Simulation summary

MgO (Fm3̄m), B–vacancy defect pair (B(Mg)–Va(Mg)), charge 0, spin 1/2, about Cs symmetry, nucleus: Mg with 6 O at 2.03 to 2.14 Å, 2.14 Å from the atom with the most spin, mean of 2 alike, the lower in isotropic coupling's size of 2 such
functional: r2SCAN on HSE06 geometries
remark: HSE06, which gave the structure, may spread the hole too far
magnesium-25 quadrupole coupling constant eQV_zz/h: -4.34 MHz
spin-up minus spin-down electron count in the atom's Voronoi cell: -0.004 electrons